Simulation summary

Calculations on P at a Si site of the [001] Σ5 (310) symmetric tilt grain boundary in C1 (CaF2-type) NiSi₂ (substitutional at a Si site 0.2 Å from the GB plane, one solute per 0.92 nm²) with DFT (r2SCAN) (remark: not checked against measurements) yield an E_seg vs. substitutional solute in bulk NiSi₂ (E_seg < 0: segregation favored) of -0.37 eV.
With RPBE on r2SCAN geometries, we obtain for one impact of a neutral 25 eV Ar atom on amorphous SiO₂ (1.4 free OH nm⁻²) (incident along the normal, aimed at a point 0.1 Å from the middle of the widest gap between the top atoms, on a line that passes 0.78 Å from O 3.4 Å below the top and 1.48 Å from Si 3.7 Å below the top, slab at 0 K, at the moment of the greatest force on the projectile) (remark: not checked against measurements; one trajectory, not a mean; a learned potential made the glass) a system potential energy measured from that of the unperturbed target and the free projectile of 8.69 eV.
Calculations on a free-standing 0.71 nm thick (110) film of CuAl2 [I4/mcm] (7 atomic layers, both faces Al-terminated and cut 0.77 Å above the next Cu layer) with PBEsol on rescaled r2SCAN geometries (remark: not checked against measurements) yield an excess energy with respect to bulk at 0 K with metallic copper as the reference for surplus atoms of 0.281 eV/atom and an excess energy per unit nominal surface area at 0 K with metallic copper as the reference for surplus atoms of 1.10 J/m².
With transition-state theory on ωB97M-V//r2SCAN+rVV10, we obtain for the reaction O-H* + HfCpCl3 → O-HfCl3* + CpH (HfCpCl3 = trichloro(cyclopentadienyl)hafnium) on hydroxylated monoclinic ZrO₂ (1̄11) surface with a bridging OH density of 4.5 nm⁻² (1.33 nm² supercell, gas pressure 10 Pa) (remark: r2SCAN+rVV10 missed its lab check on sticking probabilities; a higher saddle may lie on the way) a log10 of the rate constant of the reverse reaction in s⁻¹ at 250 °C of 7.8 and a log10 of the reaction probability per impingement at T = 250 °C of 0.0.
Calculations on the reaction Al(N(CH3)2)3* + Ni(tmeda)Cl2* → Al(N(CH3)2)3Cl* + Ni(tmeda)Cl* on Al/Ni-terminated NiAl(110) (tmeda: tetramethylethylenediamine) with r2SCAN+rVV10//rev-vdW-DF2 (remark: this method puts whole depositions too far uphill) yield a reaction energy with each species adsorbed separately of -0.43 eV.
Calculations on an O atom (bonded to 3 In at 2.07 to 2.16 Å) in amorphous oxide with a metal composition of In:Ga:Zn = 4:1:1 (defect-free quenched configuration #1) with LAK on r2SCAN geometries (remark: such values missed their lab check; a learned potential made the glass) yield a C_Q(¹⁷O) of 2.22 MHz.
With PBE0-D3(BJ)//ωB97X-D3(BJ), we obtain for the gas-phase dissociative ionization e⁻ + Ti(MeCp)F3 → Ti(MeCp)F2 + F⁺ + 2 e⁻ (remark: not checked against measurements) a thermodynamic threshold (T = 0 K) of 22.65 eV.
Calculations on an O atom (in O3Ru; bonded to Ru, and to Al and Ru of the surface) of reacted RuO4 (split into O2Ru (on Al and Ru) and 2 × O (on Al and Ru)) on pristine RuAl (110) facet (adsorbed at a surface density of 1.00 × 10¹⁴ per cm²) with r2SCAN ΔSCF on r2SCAN+rVV10 geometries (remark: its lab check passed, but had no case like this; other products may be lower) yield an O 1s core-electron binding energy (CEBE) from E_F on a scale anchored to one measured line of 529.94 eV.